Calculated properties

- reaction Ru(acac)3* + H* → Ru(acac)2* + Hacac* on Ru(10-11), Hacac: acetylacetone (enol), acac: acetylacetonate: r2SCAN+rVV10//rev-vdW-DF2 (remark: this method puts whole depositions too far uphill; close to its periodic image, so may depend on the cell's size) reaction energy (each species adsorbed separately) 0.21 eV
- reaction Mo(cyclo[C(CHCH3)CHCHCHCHCH])(PhEt)* → Mo(PhEt)* + cyclo[C(CHCH3)CHCHCHCHCH]* on Mo(111), PhEt: ethylbenzene: optB88-vdW//rev-vdW-DF2 (remark: this method puts whole depositions too far uphill) reaction energy (each species adsorbed separately) -0.43 eV